At the GGA-PBEsol level, an In-on-Cu substitution in cuprite (Cu<sub>2</sub>O) (1/32 substitution) shows a substitution energy of 0.0 eV.
According to r2SCAN+D4, Ga substituting for Si in monoclinic Cu2SiS3 (Cc) (1 in 6) (remark: doubtful: it includes the strain energy of another functional's geometry) has a substitution energy of -0.2 eV.
According to PET-OMat-S (machine-learned potential), ScAg<sub>2</sub>Zn (#63) has a bulk modulus B of 82 GPa.
At the r2SCAN+D3(BJ) level, a neutral Nb vacancy in NbWS<sub>3</sub>Te (#6) (36-atom simulation cell, with respect to the elemental phases) shows an energy of formation of 6.1 eV.
According to r²SCAN, a neutral Al-on-Zr antisite defect in ZrGaAl<sub>2</sub> (#139) (supercell of 36 atoms) has a mean outward relaxation of the nearest neighbours around the defect of -0.007 Å and a maximum displacement of a host atom from its unrelaxed position of 0.034 Å.
According to r²SCAN, a neutral Ta-on-Mo antisite (next to 6 Se) in Ta2Mo2Se5Te3 (P3m1) (36-atom cell, from the pure elements) (remark: doubtful: it includes the strain energy of another functional's geometry) has an energy of formation of -0.7 eV.
According to SCAN+rVV10, neutral antisite indium on the gallium sublattice in ordered In0.25Ga0.25Al0.5N (Amm2, no. 38) (32-atom simulation cell, with respect to the elemental phases) (remark: doubtful: it includes the strain energy of another functional's geometry) has an energy of formation of 1.0 eV.
At the optPBE-vdW level, a Zr-on-Ta substitution in TaWGe (#157) (1/9 substitution) (remark: doubtful: it includes the strain energy of another functional's geometry) shows a substitution energy of -0.8 eV.
At the SG4 level, AgCu<sub>6</sub> (1 1 0) (#71) (10.5 Å thick layer) (remark: doubtful: it includes the strain energy of another functional's geometry) shows a surface energy γ of 1.5 J/m2.
According to HSE, the (10-10) surface of Y6GaAs2 (P-62m) (6.8 Å film) has a calculated E<sub>g</sub> of 0.0 eV.
According to HSE06+D3, a 2D sheet of HgPtCl<sub>6</sub> (#12) (3-layer-thick film) has a mean distance to the closest neighbouring atom of 2.349 Å, a thickness excluding van der Waals radii of 13.93 Å and an average spacing between adjacent layers of 5.339 Å.
According to r²SCAN, ordered MgSe<sub>0.5</sub>Te<sub>0.5</sub> (#156) has a cell volume per atom of 30 Å³/atom.